Computed values

Calculations on orthorhombic SiGe2 (C2221, orthorhombic) with Tersoff (force field) yield an energy of mixing from Ge and Si in the P43212 structure of 18.47 meV/atom.